When a (11-20)-oriented surface of trigonal MgScCu₂Ga₂ (space group No. 164) (6.4 Å thick layer) is calculated with vdW-DF3-opt1, the near-Fermi-level density of states (DOS, window half-width ≈ 0.2 eV) is 0.661 states/eV per atom.

When a (110)-oriented surface of orthorhombic Rh₃Co₇ (space group No. 38) (3.9 Å thick layer) is calculated with PBEsol+DMFT, the max. long-lived d moment (PM state) is 1.531 μB, the largest instantaneous d-electron local moment is 1.871 μB and the effective mass enhancement is 3.089.

We ran HSEsol on a neutral Sc-site vacancy in tetragonal Sc₄TiAl₃ (space group No. 123) (32 atoms per supercell) and found that its near-Fermi-level density of states (DOS, window half-width ≈ 0.4 eV) is 0.437 states/eV per atom, its degree of spin polarisation around E_F is -2.88 %, its total magnetic moment per cell is 12.6 μB and its largest local magnetic moment (spin contribution) is 1.953 μB.

When a (010)-oriented surface of monoclinic CoPTe (space group No. 14) (5.8 Å thick layer) is calculated with LDA (remark: doubtful: it includes the strain energy of another functional's geometry), the γ_surf is 1.3 J m-2.

When a Ge-on-Te substitution in rhombohedral Sb₂Se₂Te (space group No. 166) (1 of 7 replaced) is calculated with HLE17, the calculated largest E_g near the Fermi energy is 0.676 eV and the calculated energy gap between occupied and unoccupied states is 0.000 eV.

When a (100)-oriented surface of tetragonal YHfNi (space group No. 129) (13.3 Å thick layer) is calculated with r²SCAN, the average nearest-neighbor distance ⟨d_NN⟩ is 2.536 Å, the film thickness (nucleus to nucleus) is 11.29 Å and the separation of the closest pair of atoms is 2.376 Å.

We ran LDA on a neutral Te-site vacancy (site 4 of 8) in triclinic ordered Hg₀.₆₂₅Zn₀.₃₇₅Te (space group No. 1) (vs. pure elements, 32 atoms/cell) (remark: doubtful: it includes the strain energy of another functional's geometry) and found that its energy of formation is 2.0 eV.

When a (001)-oriented surface of orthorhombic Zr₂Zn₃ (space group No. 63) (8.4 Å thick layer) is calculated with HSE, the calculated energy gap is 0.0 eV.

We ran HSE on a (010)-oriented surface of monoclinic CsVCl₆ (space group No. 12) (6.9 Å thick layer) and found that its VBM depth below vacuum is 7.9 eV.

When a neutral Sn-site vacancy in tetragonal ordered Sn₀.₁Si₀.₉ (space group No. 82) (40 atoms per supercell) is calculated with LDA (remark: doubtful: the moment doesn't fit the electron count, so bands are partly filled on this k-mesh), the total magnetic moment per cell is 0.759 μB and the largest local magnetic moment (spin contribution) is 0.044 μB.

When a neutral P interstitial in Ga2AlNP2 (space group Cm) (36-atom cell) is calculated with HSE, the calculated largest E_g near the Fermi energy is 0.533 eV and the calculated energy gap between occupied and unoccupied states is 0.000 eV.

When tetragonal CrPt₅ (space group No. 123) is calculated with GGA-PBEsol, the polycrystalline shear wave velocity is 2.240 km/s and the Debye temperature Θ_D from the average sound velocity is 308.0 K.

We ran r²SCAN on tetragonal Cu₂InAlTe₄ (space group No. 121) (remark: doubtful) and found that its electron effective mass m* is 0.10 m₀.

We ran HSE on rhombohedral MgZn₅S₅Se (space group No. 160) and found that its lattice constant a is 3.895 Å and its c-axis lattice parameter is 57.35 Å.

We ran HISS on a (100)-oriented surface of orthorhombic TaPd₃ (space group No. 59) (11.3 Å thick layer) (remark: doubtful: it includes the strain energy of another functional's geometry) and found that its γ_surf is 1.9 J m-2.

We ran PET-OMAD-S (machine-learned potential) on a Sb-on-Bi substitution in cubic Ti₆PdBi (space group No. 200) (1 of 4 replaced) and found that its substitution energy is -1.0 eV.

When a Sr-on-K substitution (site 2 of 2) in rhombohedral K₂PbHgCl₆ (space group No. 146) (1 of 6 replaced) is calculated with HSE, the substitution energy is -1.8 eV.

We ran MS-PBEl on a (10-10)-oriented surface of trigonal Mg₆PtAg₂ (space group No. 164) (16.2 Å thick layer) (remark: doubtful: it includes the strain energy of another functional's geometry) and found that its γ_surf is 1.0 J m-2.

We ran GGA-PBEsol on a (010)-cut slab of Sc₃As₂S (thickness of about 8 Å, with substitution of the outermost Sc by Ga) and found that its near-Fermi-level density of states (DOS, window half-width ≈ 0.2 eV) is 0.291 states/eV per atom.

We ran GGA-PBEsol on a (010)-oriented surface of monoclinic InBNP (space group No. 8) (4.5 Å thick layer) and found that its electron affinity (EA) is 4.4 eV.

We ran GW (G₀W₀@r²SCAN) on orthorhombic ordered PbS₀.₇₅Se₀.₂₅ (space group No. 47) and found that its calculated largest E_g near the Fermi energy is 0.647 eV and its calculated energy gap between occupied and unoccupied states is 0.647 eV.

When a neutral Br antisite on the S site (3-fold site) in monoclinic MgMnBi₂S₄Br₂ (space group No. 12) (vs. pure elements, 30 atoms/cell) is calculated with HSE (remark: not the ground state; doubtful: it includes the strain energy of another functional's geometry), the energy of formation is 0.9 eV.

When the neutral Cu self-interstitial in monoclinic K₂Y₄Cu₄Se₉ (space group No. 12) (vs. pure elements, 38 atoms/cell) is calculated with r²SCAN, the energy of formation is 1.6 eV.

We ran PET-OMAD-S+D3(BJ) (machine-learned potential) on trigonal AlInSi₂S₆ (space group No. 149) and found that its heat of formation is -0.8 eV/atom.

We ran r²SCAN on tetragonal ordered Sr₀.₅Ca₀.₅S₂ (space group No. 125) and found that its Hill shear modulus is 34.74 GPa, its modulus of elasticity (Hill average) is 86.52 GPa, its C11 is 96.67 GPa, its C12 is 60.66 GPa, its C13 is 23.60 GPa and its C33 is 103.6 GPa.

When tetragonal HfPd₉Sn₂ (space group No. 123) is calculated with MS1, the near-Fermi-level density of states (DOS, window half-width ≈ 0.4 eV) is 0.306 states/eV per atom.

We ran HSE on a Cr-on-Cd substitution in orthorhombic Cu₂CdSiS₄ (space group No. 31) (1 of 4 replaced) and found that its calculated largest E_g near the Fermi energy is 1.584 eV, its calculated energy gap between occupied and unoccupied states is 1.584 eV, its total magnetic moment per cell is 4 μB and its largest local magnetic moment (spin contribution) is 3.560 μB. When undoped Cu2CdSiS4 (orthorhombic, Pmn21) is measured, the band gap is 2.45 eV.

We ran GAM on trigonal Y₃NiSn₅ (space group No. 157) and found that its near-Fermi-level density of states (DOS, window half-width ≈ 0.4 eV) is 0.586 states/eV per atom.

We ran LDA on a Ga-on-Pb substitution in rhombohedral cesium lead bromide (CsPbBr₃) (space group No. 167) (1 of 6 replaced) (remark: doubtful: the moment doesn't fit the electron count, so bands are partly filled on this k-mesh) and found that its calculated largest E_g near the Fermi energy is 0.857 eV and its calculated energy gap between occupied and unoccupied states is 0.000 eV.

We ran GGA-PBEsol on tetragonal BaSr₃Ta₄Ir₄ (space group No. 107) and found that its calculated energy gap is 0.0 eV.

When a (110)-oriented surface of tetragonal PtAg (space group No. 129) (7.9 Å thick layer) is calculated with r²SCAN, the E_vac − E_F is 4.8 eV.

We ran r²SCAN+D3(BJ) on a neutral As antisite on the P site (site 1 of 2) in rhombohedral In₄Ga₃P₂As₅ (space group No. 160) (vs. pure elements, 42 atoms/cell) (remark: doubtful: it includes the strain energy of another functional's geometry) and found that its energy of formation is -0.1 eV.